crystal  theory  shortest distance to an Ag atom at the transition state of the lowest-barrier hop [angstrom]  height above the topmost atom of the clean surface at the saddle point of the lowest-barrier hop [angstrom]  net Bader charge at the saddle point of the lowest-energy hopping path [e]  magnitude of the adatom's Hirshfeld spin moment at the transition state of the lowest-barrier hop [μ_B]
a single Sn adatom on Ag(100)  r2SCAN+rVV10  2.63  2.02  0.31  0.00